First-principles data

formula & symmetry & case & theory & density of states within about 0.4 eV of the Fermi energy [states/eV per atom] \\
\hline
La2Ag3GaAl4 & P-4m2 & Pb substituting for Ga, 1 in 4 & HSE06 hybrid DFT & 0.365 \\